DFT results

monoclinic HfO2 in P21/c, vacancy of O, charge -2, spin 1, on the O site with 4 Hf at a mean 2.20 Å, about C1 symmetry, nucleus: Hf with 6 O at 2.10 to 2.26 Å, with the most spin / HSE (remark: hardly checked against measurements for such a metal; the ground state is unsure; the orbital term is left out, and may be large; the isotropic part lacks core polarization) / isotropic hyperfine coupling constant of ¹⁷⁷Hf: 24.6 MHz / ¹⁷⁷Hf anisotropic hyperfine parameter b (A∥ = a + 2b): -2.98 MHz